aqueous conversion of [Cu(C2F3O2)(H2O)3] (tetrahedral, singlet, ligand bound by 1 carboxyl O) to [Cu(C2F3O2)(H2O)2] (trigonal planar, singlet, ligand bound by 1 carboxyl O), balanced by liquid water; ligand, in any protonation state: trifluoroacetate by ωB97M-V/SMD//B3LYP-D4 with 12 explicit outer waters and a learned potential's vibrations (remark: not checked against measurements; unsure by about 10 kJ/mol) => standard Gibbs free energy change at 25 °C 5.0 kJ mol⁻¹
clean Ge(100)-p(2×2) surface with asymmetric dimers, surface Ge atom (bonded to 3 Ge, and to C of the adsorbate; 0.4 Å below the adsorbate-free surface's top heavy atom) beside reacted AlMe2Cl (split into CH3AlCl (on Ge) and CH3 (on Ge)), adsorbed at an areal density of 0.78/nm² by r²SCAN ΔSCF on r²SCAN+rVV10 geometries (remark: its lab check passed, but had no case like this; a 3p hole stands in for the 3d one; other products may be lower) => Ge 3d5/2 BE (vs. E_vac of the adsorbate-free surface, one-point calibration to experiment) 33.83 eV, Ge 3d5/2 chemical shift referenced to the substrate's own Ge 3d5/2 line 0.03 eV, initial-state Ge 3d5/2 chemical shift referenced to the substrate signal -0.13 eV, final-state contribution to the Ge 3d5/2 core-level shift relative to the substrate peak 0.16 eV
methylated amorphous SiO2 (a model of SiOCH), with 2.8 Si-CH3 and 1.4 OH per nm², carrying the product of O-H* + Ru(PhEt)(Et-chd) → O-Ru(PhEt)(Et-chd·H)*, reaction Ru(PhEt)(Et-chd·H)* + H2 → RuH(PhEt)(Et-chd·H)* + H* (with that H on an atom that held the fragment), 1.45 nm² cell by optB88-vdW//r²SCAN+rVV10 (remark: not checked against measurements; a product has no bond to the surface, and might desorb; one patch of a glass that a learned potential made; other bonds change too; the slab may have a lower form) => reaction energy to the adsorbed products, relative to the separated reactants -0.52 eV
monoclinic Ga₂O₃, W_Ga, 1×10²⁰ defects per cm³ on octahedral gallium sites, each of charge +3, ignoring scattering by free electrons and holes, mean over crystal directions by PBEsol (partly with r²SCAN force constants) + T-matrix and Boltzmann transport (remark: the same calculation in r2SCAN missed its lab check on dopants that give free carriers; the defect's scattering is probably a little low; the change in the bonds probably reaches beyond the atoms calculated) => κ_lat at 300 K with boundary scattering (L = 20 nm) 4.33 W/m·K, κ_lat at 300 K with boundary scattering (L = 100 nm) 5.93 W/m·K, κ_lat at 300 K with boundary scattering (L = 1000 nm) 8.07 W/m·K
SiO₂/Si₃N₄, Si atom (bonded to 1 O at 1.65 Å and 3 N at 1.65 to 1.75 Å; 1.6 Å from the defect's centre; 0.3 Å into the amorphous SiO2 from the interface) at an O vacancy (charge 0; 1.4 Å into the amorphous SiO2 from the interface) in a stack by r²SCAN ΔSCF on HSE06 geometries (remark: atoms' shifts narrowly missed their lab check; one small model of the interface; atoms move off their sites; the frozen core made Si's shifts 12% too large in test molecules; includes this model's interface dipole) => Si 2p binding energy shift relative to the average inside the defect-free amorphous Si₃N₄ -0.37 eV
substitutional tantalum on an molybdenum site in a-MoN, averaged over sites by PBEsol on r²SCAN geometries (remark: not checked against measurements; a learned potential made the glass; sites were chosen for an easy hop of the host's atom) => energy barrier for hopping into an adjacent Mo vacancy 0.99 eV
gaseous SiF4(thf), name: tetrafluoro(tetrahydrofuran)silicon by ωB97M-V//ωB97X-D3(BJ) (remark: not checked against measurements) => vertical IP 10.90 eV, adiabatic ionization energy (cation is a weakly bound complex of fragments) 9.34 eV
amorphous Ga-Zn-O with Ga:Zn = 1:5, H atom (of a hydroxyl; nearest O at 0.975 and 2.07 Å; its O has Zn at 2.05 Å (which has 4 O), Zn at 2.06 Å (3 O), Zn at 2.22 Å (4 O)) at an O vacancy holding two H (charge +2; as one H on metal and a hydroxyl; the missing O was bonded to 4 Zn; nearest metals Zn at 2.1 Å, Zn at 2.2 Å, Zn at 2.3 Å, Zn at 2.8 Å and Zn at 3.7 Å) by HSE06 on r²SCAN geometries (remark: such values missed their lab check, which had only other elements; a learned potential made the glass) => C_Q(²H) 0.269 MHz, asymmetry parameter of the nuclear quadrupole interaction 0.03
a-InGaZnO₄ at a low density of 5.53 g/cm³, In atom (bonded to 6 O at 2.08 to 2.36 Å), defect-free quenched configuration #8 by r2SCAN (remark: such values missed their lab check, which had only other elements; a learned potential made the glass) => C_Q(¹¹⁵In) -155 MHz, asymmetry parameter of the nuclear quadrupole interaction 0.56
a free-standing (101) film of 5 cation layers cut from rutile (P42/mnm) TiO2, bare by one-shot HSE06 on r²SCAN+rVV10 orbitals and geometries (remark: not checked against measurements) => γ_surf (mean of both faces) 1.16 J m-2
monoclinic ZrO₂, P_O, 4e Wyckoff site with mixed coordination by zirconium (3) and oxygen (1), ⟨d⟩ = 2.21 Å over all neighbours by HSE06 (remark: an unsure finite-size correction; the host's gap may be too narrow; not checked against measurements) => (+5/+3) thermodynamic transition level above the valence band edge 2.69 eV, (+5/+3) thermodynamic transition level below the conduction band edge 2.58 eV
GaN (P63mc) with Si on 6.25% of the N sites (2.7×10²¹ cm⁻³), periodic array of neutral dopants, at the undoped r2SCAN lattice, no spin-orbit coupling by LAK on r²SCAN geometries (remark: not checked against measurements; the valence band edge is ill-defined) => calculated mean energy of the third-lowest minority-spin impurity band in the gap (above the valence band edge) 1.53 eV, calculated bottom of the third-lowest minority-spin impurity band in the gap (above the valence band edge) 0.80 eV, calculated top of the third-lowest minority-spin impurity band in the gap (above the valence band edge) 2.11 eV, filling of the third-lowest minority-spin impurity band in the gap 39 %, share on Si of the third-lowest minority-spin impurity band in the gap 26 %, share on Si's neighbors of the third-lowest minority-spin impurity band in the gap 33 %
substitutional Al impurity at a lattice site 4.6 Å beneath the (111) surface of Pt by r²SCAN+rVV10 on rescaled rev-vdW-DF2 geometries (remark: the same calculation in rev-vdW-DF2 missed its lab check on pure metals) => Al_Pt defect formation energy with chemical potentials from solid Al and solid Pt -3.06 eV
layered hexagonal (held flat) GaN with Sc on 41.7% of the cation sites, with the dopants confined to every second basal plane, stress-free, Ga28Sc20N48 cell by PBEsol => cell length a 3.503 Å, c-axis lattice constant 4.477 Å
wurtzite AlN (#186), P_Al by r²SCAN with HSE06 band edges => ZPL (h⁺ capture at q = -2) 4.67 eV, reorganisation energy λ for hole capture by a centre of charge -2 0.85 eV, average phonon energy for hole capture in charge state -2 70 meV, lower bound on the Huang–Rhys factor S for hole capture in charge state -2 12.1, classical NMP hole-capture barrier (initial charge state -2) 4.31 eV, free-to-bound emission linewidth at 300 K (hole capture in charge state -2) 0.61 eV
HfF₄ (100) surface, reaction Hf* + 4 F* + Hacac(g) → Hf vacancy + HfF3(acac)(g) + HF(g) at a top Hf atom (originally bonded to 6 F), surface unit cell of 1.52 nm² by HSE06-D3(BJ)//r²SCAN+rVV10 (remark: r2SCAN+rVV10 missed its lab check on which materials etch) => energy change of the overall reaction per etched atom 2.93 eV
PtPb₃Bi (#136), r2SCAN-optimized geometry by HSE06 + Boltzmann transport with a constant mean free path (remark: the same calculation in r2SCAN missed its lab check; without dispersion, so weakly bound layers or chains may lie too far apart; the mean Hall coefficient's sign depends on the scattering that is assumed) => ordinary Hall coefficient for B ∥ a and ω_cτ ≪ 1 at 295 K (R_H < 0 for electrons) 1.40 ×10⁻¹⁰ m³/C, low-field ordinary Hall coefficient R_H at 295 K for B ∥ c -3.83 ×10⁻¹⁰ m³/C, ordinary ⟨R_H⟩ (295 K, B → 0, orientation average) -0.344 ×10⁻¹⁰ m³/C
Ga-substituted wurtzite Al₀.₆₇Sc₀.₃₃N (16.7% cation-site substitution), (0001) film, equibiaxial strain +2%, one SQS realization (Al₂₄Sc₁₆Ga₈N₄₈), lowest unconstrained path found for polarization switching in 48 f.u. by PBEsol (remark: not checked against measurements) => ferroelectric switching barrier 57.8 meV per formula unit
monoclinic HfO2 (P21/c), In on Hf's site next to Si on Hf's site, charge -1, C1 symmetry, local vibrational mode: the highest of 2, mainly a stretch of O-Si by RPBE at r²SCAN's lattice (remark: its lab check passed, but had no case like this) => harmonic vibrational wavenumber 948 cm⁻¹
gaseous Zr(NH2)(NMe2), name: amido(dimethylamido)zirconium by PBE0-D3(BJ)//ωB97X-D3(BJ) (remark: not checked against measurements; a ground state's spin is unsure) => ionization energy (adiabatic) 5.60 eV, vertical electron affinity (VEA) 0.32 eV, adiabatic electron affinity (AEA) 0.43 eV
(101̄0)-plane 180° domain wall of wz-Al₀.₇₄₁Ca₀.₁₃₀Si₀.₁₃₀N, IDB* zigzag wall, one random alloy configuration, 216-site supercell by PBEsol on r²SCAN+rVV10 geometries (remark: not checked against measurements) => domain wall energy per unit area 156 mJ/m², average domain wall migration barrier per unit area for a one-step advance of a flat wall 554 mJ/m²
ScAl₇N₈ (#8), Mo_Sc, atomically ordered alloy by DD-RSH-CAM (remark: less sure for a partly filled d or f shell) => (0/-1) thermodynamic transition level above the valence band edge 4.96 eV, (0/-1) thermodynamic transition level below the conduction band edge 1.06 eV
AuPb2 (I4/mcm), r2SCAN structure by r²SCAN+SOC => Sharvin conductance per unit area through the (001) plane 0.396 ×10¹⁵ S/m², Sharvin conductance per unit area through the (100) plane 0.441 ×10¹⁵ S/m², Sharvin conductance per unit area through the (110) plane 0.456 ×10¹⁵ S/m², Sharvin conductance per unit area through the (101) plane 0.421 ×10¹⁵ S/m², Sharvin conductance per unit area through the (111) plane 0.438 ×10¹⁵ S/m²
amorphous phase of In-Ga-Zn-O with 2:2:1 cation stoichiometry, In atom (bonded to 6 O; 3.80 Å from the defect) at interstitial H (charge -1; as H on metal; nearest metals In at 1.9 Å, In at 2.0 Å, In at 2.8 Å, In at 3.1 Å and In at 3.4 Å) by r2SCAN (remark: such values missed their lab check, which had only other elements; a learned potential made the glass; usually not the lowest form at this charge) => C_Q(¹¹⁵In) -179 MHz, asymmetry parameter of the nuclear quadrupole interaction 0.45